scalar-relativistic r2SCAN predicts that a single gas-phase pair of neutral Cr and Fe atoms (lowest electronic state identified) has an energy of the next electron configuration found above the lowest at 0.2 Å separation of 0.05 eV, an energy of the next electron configuration found above the lowest at 0.25 Å separation of 0.79 eV, an energy of the next electron configuration found above the lowest at 0.6 Å separation of 0.96 eV, an energy of the next electron configuration found above the lowest at 0.7 Å separation of 0.78 eV, an energy of the next electron configuration found above the lowest at 0.8 Å separation of 0.13 eV and an energy of the next electron configuration found above the lowest at 0.9 Å separation of 0.05 eV.
ωB97X-D3(BJ) predicts that the activated complex in the gas-phase protolytic reaction between BCl₃ and H₂O₂ that yields BCl₂OOH and HCl (singlet PES) has an imag. freq. (abs. value) of 1155 1/cm and a Hirshfeld charge of the first reactant fragment of -0.09 e.
rev-vdW-DF2 gives SiF₃* dissociation to SiF₂* + F* at the (111) surface of iridium (remark: this method missed its lab check) a barrier height from the adsorbed reactant to the transition state of 1.54 eV.
r2SCAN ΔSCF gives interstitial O next to interstitial O in diamond-cubic Ge (space group Fd-3m) (at the measured lattice, charge 0, atom: O with 2 Ge at 1.79 to 1.82 Å, part of the defect) (remark: such values missed their lab check; one k-point can split like atoms by about 0.3 eV) an O 1s core-level shift with respect to the oxygen interstitial in the 0 charge state of 0.00 eV, an O 1s initial-state CLS vs. O_i (q = 0) of -0.03 eV and a final-state contribution to the O 1s core-level shift relative to interstitial O in charge state 0 of 0.03 eV.
r2SCAN on HSE06 geometries predicts that a Cu_Ti center in anatase TiO₂ (space group I4₁/amd, no. 141) (charge -2, spin 1/2, about C2v symmetry, nucleus: Ti with 6 O at 1.86 to 2.01 Å, 3.71 Å from the atom with the most spin, mean of 2 alike) (remark: not checked against measurements) has a quadrupole coupling constant eQV_zz/h for titanium-47 of -13.3 MHz.
RPBE//rev-vdW-DF2 predicts that the reaction Ir(EtCp)* + H* → Ir* + EtCpH* on Al/Ir-terminated IrAl(110) (EtCpH: 1-ethylcyclopentadiene) (remark: a much lower path may exist; DFT didn't follow the whole path) has an activation barrier with respect to the separately adsorbed reactants of 2.49 eV.
HSE06-D3(BJ)//r2SCAN+rVV10 gives an inhibitor layer of trichloro(propyl)silane (bound by Si(nPr)Cl3 + H* → SiC3H7Cl2* + HCl) on amorphous Si₃N₄ with surface densities of 4.3 NH₂ and 4.3 NH per nm² (1.16 nm² periodic slab model) (remark: r2SCAN+rVV10 missed its lab check on layers' densities and losses; one patch of a glass that a learned potential made; sensitive to the site; the slab has a lower form) a saturation coverage, until sites run out or further molecules gain over 0.8 eV less than the first of 2.6 molecules per nm².
scalar-relativistic CCSD(T) predicts that a single gas-phase pair of neutral Rb and W atoms (lowest-energy state found, with respect to the isolated atoms) (remark: not checked against measurements) has an interatomic potential at 0.6 Å of 1682.3 eV, an interatomic potential at 0.7 Å of 952.6 eV, an interatomic potential at 0.8 Å of 574.3 eV, an interatomic potential at 0.9 Å of 358.0 eV and an interatomic potential at 1 Å of 227.5 eV.
optB88-vdW on rev-vdW-DF2 geometries predicts that an ordered monolayer of the phosphonic acid C6H7O3P (R-PO(OH)2 → RPO3* + H2, R = phenyl) on pristine (110) facet of W (remark: this kind of calculation missed its lab check) has a molecular areal density of lowest energy per molecule (candidates 3.54, 4.04 and 4.72) of 4.72 molecules/nm².
ωB97M-V//r2SCAN+rVV10 predicts that the reaction [C2H3O2]* + RuCp2 → C5H5* + [C2H3O2]Ru(C5H5) (RuCp2 = bis(cyclopentadienyl)ruthenium) at a full inhibitor layer of acetic acid (bound by AcOH + OH* → C2H3O2* + H2O; 0.7 per nm²) on methylated amorphous SiO₂ with 2.8 Si-CH₃/nm² and 1.4 OH/nm² (model of SiOCH) (1.45 nm² periodic slab model) (remark: not checked against measurements; a higher saddle may lie on the way; from a constrained structure, not a true saddle; one patch of a glass that a learned potential made; the slab may have a lower form) has a transition-state energy relative to the separated reactants of 3.15 eV and a ΔE‡ (from the adsorbed state) of 3.79 eV.
rev-vdW-DF2 on r2SCAN+rVV10 geometries gives one CO molecule in amorphous SiOCN containing 11 atomic percent hydrogen (modeled as Si₄₀O₄₀N₁₈C₁₀H₁₄) (remark: not checked against measurements; the glass is a bond-switching model; for the intact gas, which may also react with the glass; in some cells the barrier is only a lower bound for its path) a median of ETS − E_gas for permeation over 5 cells (TS: highest point of the easiest path through the glass, gas: free-gas reference state) of 0.85 eV and a median diffusion barrier over 5 cells (highest point on the lowest-barrier path through the glass, relative to the lowest-energy site) of 1.19 eV.
r2SCAN + Boltzmann transport with a constant mean free path predicts that Cu₂TiAl (space group Fm3̄m, no. 225) (r2SCAN-relaxed structure) (remark: this method missed its lab check) has an ordinary Hall effect (OHE) coefficient at 295 K (weak field, negative for electrons) of -1.97 ×10⁻¹⁰ m³/C.
r2SCAN-D4//PBE0-D3(BJ) predicts that the gas-phase reaction CHBr3 → CBr3 + H has a BDE_298 of 367.4 kJ/mol.
transition-state theory on HSE06-D3(BJ)//r2SCAN+rVV10 gives the reaction O-ZnEt* + N2O → O-Zn(OEt)* + N2 (oxidant's insertion; following O-H* + ZnEt2 → O-ZnEt* + C2H6; the grafted Zn is bonded to one O and one OH of the surface) on hydroxylated ZnO (wurtzite) (0001), 5.6 bridging OH/nm^2 (1.08 nm² simulation cell) (remark: not checked against measurements; a structure isn't fully relaxed; the polar slab has an unscreened field) a log10(rate/s⁻¹) per free site from the gas at 1 Torr, 100 °C of -19.1, a log10(rate/s⁻¹) per free site from the gas at 1 Torr, 200 °C of -14.4, a log10(rate/s⁻¹) per free site from the gas at 1 Torr, 300 °C of -11.3, a log10(rate/s⁻¹) per free site from the gas at 1 Torr, 400 °C of -9.1, a log10 of the rate coefficient in s⁻¹ for crossing the barrier out of the adsorbed state at 100 °C of -12.6 and a log10 of the rate coefficient in s⁻¹ for crossing the barrier out of the adsorbed state at 200 °C of -7.2.
HSE06 + one-dimensional multiphonon theory gives Au on Hf's site in monoclinic HfO2 (space group P21/c) (net spin 0 μB at charge -1 and 1 μB at charge -2) (remark: the host also self-traps holes; other routes probably dominate; such values missed their lab check badly, and real capture can be far faster) a direct NMP hole capture cross section, 300 K, charge state -2 of 2.1e-23 cm², a direct NMP hole capture cross section, 150 K, charge state -2 of 2e-24 cm², a direct NMP hole capture cross section, 450 K, charge state -2 of 3.2e-22 cm², a direct multiphonon rate coefficient for hole capture at T = 300 K into the defect with initial charge q = -2 of 1.4e-16 cm³/s and an apparent activation energy Eσ for hole capture at charge -2, from the cross-section near 300 K of 0.15 eV.
HISS gives O_i in a-In-Ga-Zn-O (In:Ga:Zn = 3:1:2) (at a site where it rests at charge 0 as a peroxide ion, with O bonded to Ga at 1.95 Å, Zn at 2.38 Å, and O bonded to Zn at 1.98 Å, In at 2.40 Å, In at 2.50 Å, Fermi level at the conduction band minimum, against ½O2) (remark: a learned potential made the glass; not checked against measurements, and a related check on crystals missed; one site in one model) a defect formation energy, q = 0 of 0.39 eV.
r2SCAN+rVV10 gives an antiparallel bilayer of WSi2N4 on MoSi2N4 with its upper layer shifted 7/12 of the cell's long diagonal from AbBcBbA AcCbCcA stacking (sites lettered from the bottom, anions in capitals, strained to a common lattice, AbBcBbA BaAcAaB is at 1/3) (remark: not checked against measurements) an energy relative to AbBcBbA BaAcAaB stacking of 40.51 meV per unit cell, an interlayer separation measured between the facing planes of atoms of 3.132 Å and an electrostatic potential step Δφ across the slab (vacuum above minus below) of 0.5 mV.
r2SCAN+rVV10//rev-vdW-DF2 gives the forward step Al(N(CH₃)₂)* → Al* + N(CH₃)₂* on the mixed Al/Co-terminated CoAl(110) surface (remark: this method puts whole depositions too far uphill; the slab's lower magnetic state isn't used) a ΔE of reaction with adsorbates at infinite separation of 0.63 eV.
r2SCAN with semicore states gives an O atom (bonded to 4 Zn at 1.87 to 2.02 Å) in low-density a-InGaZnO₄ model with ρ = 5.53 g·cm⁻³ (quenched, defect-free, sample ID 5) (remark: such values missed their lab check; a learned potential made the glass) a ¹⁷O quadrupole coupling C_Q (eQV_zz/h) of 2.15 MHz.
r2SCAN+rVV10//rev-vdW-DF2 predicts that the reaction Mo(N(CH3)2)4* → Mo(N(CH3)2)3* + N(CH3)2* on Mo(110) (remark: this method puts whole depositions too far uphill) has a ΔE of reaction with adsorbates at infinite separation of -1.57 eV.
B2GP-PLYP-D3(BJ)//ωB97X-D3(BJ) gives the gas-phase dissociation GeMe3(NEtMe) → GeMe2(NEtMe) + CH3 (remark: not checked against measurements) a bond dissociation energy at 0 K of 3.23 eV.
ωB97X-D3(BJ) gives the gas-phase oxidative addition Ir(C2H4)Cp + Si2H6 → Ir(C2H4)(SiH3)2Cp a ΔrS(298 K, 1 bar) of -180.4 J/(mol K) and a zero-point energy difference (products minus reactants) of 16.3 kJ/mol.
DD-r2SCAN gives K hopping between interstitial positions in diamond (C) (path: the lowest for long-range travel, charge +1) (remark: the same calculation in r2SCAN missed its lab check) a lowest principal value of the elastic dipole difference, saddle point minus orientation-averaged ground state (positive = expansive) of -31.8 eV, a middle principal value of the elastic dipole difference between the transition state and the orientational average of the ground state, positive for expansion of -26.6 eV and a highest principal value of the activation elastic dipole tensor (saddle point minus orientation-averaged ground state, positive for expansion) of 76.4 eV.
r2SCAN+rVV10 predicts that a free-standing (210) film of 26 cation layers cut from rock salt (Fm-3m) MgO (bare) (remark: not checked against measurements) has a surface formation energy (mean of both faces) of 2.06 J/m2, an energy relative to the bulk rock salt (Fm-3m) phase of 193.9 meV per cation and an abs. face-to-face vacuum-level offset of 0.00 eV.
LDA predicts that polar orthorhombic ZrO₂ with Ce substituting for 6.25% of the cations ((111) film, 0% biaxial strain, Zr₃₀Ce₂O₆₄ SQS cell, homogeneous polarization switching with polar and spacer layers interchanged) (remark: not checked against measurements) has a polarisation switching barrier of 26.6 meV per formula unit, a relative energy of the reversed state (initial state = 0, dopants not redistributed) of 0.0 meV per formula unit and a spontaneous polarization Ps (half the switched charge along c) of 52.9 μC cm⁻².
r2SCAN+rVV10 gives pseudomorphic Pd on Al(110) an ε = (a∥ − a0)/a0, with a0 from the film's own fcc (110) of 2.5 %.
transition-state theory on optB88-vdW//r2SCAN+rVV10 gives dicarbonyl(cyclopentadienyl)(ethyl)ruthenium adsorbed on a full inhibitor layer of (dimethylamino)trimethylsilane (bound by SiMe3(NMe2) → SiC5H14N* + ½ H2; 1.9 per nm²), less one molecule per cell, on clean (0001) surface of ruthenium (cell footprint 1.57 nm², gas pressure set to 10 Pa) (remark: not checked against measurements; with estimated vibrations) a log₁₀ of the equilibrium fractional surface coverage of the undissociated molecule at 250 °C, reactions excluded of 0.0.
RPBE//rev-vdW-DF2 predicts that the reaction Pt(MeCp)(CH3)3(g) + SiH3N(CH3)2(g) → PtSi(s) + cyclo[C(CH2)CHCHCHCH](g) + CH3NCH2(g) + 3/2 C2H4(g) + 4 H2(g) (remark: this method missed its lab check, putting depositions too far uphill) has a ΔE_rxn (electronic) of 1.23 eV, a Gibbs free energy change at 200 °C for gaseous reactants and products each at 1 bar of -2.77 eV, a Gibbs free energy change at 300 °C for gaseous reactants and products each at 1 bar of -3.45 eV and a Gibbs free energy change at 400 °C for gaseous reactants and products each at 1 bar of -4.14 eV.
r2SCAN+rVV10//rev-vdW-DF2 gives the reaction Al(N(CH3)2)(MeCp)* → Al(N(CH3)2)* + (MeCp)* on Al/Sc-terminated Al3Sc(111) (remark: the same calculation in rev-vdW-DF2 missed its lab check; the surface itself rearranges) a barrier height from the adsorbed reactant to the transition state of 0.36 eV.
HSE06 predicts that Y on La's site in hexagonal La2O3 (space group P-3m1) (in its lowest form at each charge) (remark: the supercell may bias an open shell's anisotropy; not checked against measurements) has a strain derivative of the defect formation energy, dE_f/dε, for biaxial tension in the (001) plane, q = -1, EF at the VBM of -5 meV/%, a minimum ∂E_form/∂ε over orientations, uniaxial tension along [100] with lateral relaxation, charge state -1, Fermi level at Ev of -12 meV/% and a max. dE_f/dε over orientations (uniaxial stress ∥ [100], tensile ε > 0, q = -1, EF = E_VBM) of 5 meV/%.
r2SCAN-D4//ωB97X-D3(BJ) predicts that F atom loss from gaseous CF₃Br to form CF₂Br (remark: not checked against measurements) has a bond dissociation energy at 0 K of 5.05 eV.
r2SCAN-D4//ωB97X-D3(BJ) predicts that gas-phase ligand exchange between AlF₃ and AlCl₃ to form AlClF₂ and AlCl₂F (remark: not checked against measurements) has a ΔHr(T = 298 K) of -2.0 kJ/mol.